First-principles data

When Mg7O2Sn3(010) [Cmmm] is calculated with r2SCAN meta-GGA, the r2SCAN molecular adsorption energy of NH3 is -1.03 eV.

We ran r2SCAN meta-GGA on Ag3Ca4Li(001) [Pmm2] and found that its r2SCAN molecular adsorption energy of NH3 is -0.76 eV.

When PS2Sc3(010) [Immm] is calculated with r2SCAN meta-GGA, the r2SCAN molecular adsorption energy of NH3 is -0.93 eV.

When AlCu2GaO4(10-10) [P-3m1] is calculated with r2SCAN meta-GGA, the r2SCAN molecular adsorption energy of NH3 is -1.05 eV.

We ran r2SCAN meta-GGA on FeS6Ta3(0001) [P6322] and found that its r2SCAN molecular adsorption energy of NH3 is -1.43 eV.

We ran r2SCAN meta-GGA on the (121) surface of Pr3Ag4Sn4 [Immm] and found that its r2SCAN molecular adsorption energy of NH3 is -1.06 eV.

When FeGeRe2(112) [I-4m2] is calculated with r2SCAN meta-GGA, the r2SCAN molecular adsorption energy of NH3 is -0.98 eV.

We ran r2SCAN meta-GGA on antiperovskite InNNd3(100) and found that its r2SCAN molecular adsorption energy of NH3 is -0.75 eV.

We ran r2SCAN meta-GGA on the (101) surface of Sc3InS [Pnma] and found that its r2SCAN molecular adsorption energy of NH3 is -1.13 eV.

When NbSn(100) [P213] is calculated with r2SCAN meta-GGA, the r2SCAN molecular adsorption energy of NH3 is -0.87 eV.

We ran r2SCAN meta-GGA on the (11-21) surface of NbGe2 [P6222] and found that its r2SCAN molecular adsorption energy of NH3 is -1.33 eV.

When BCoNi(113) [Fmmm] is calculated with r2SCAN meta-GGA, the r2SCAN molecular adsorption energy of NH3 is -1.11 eV.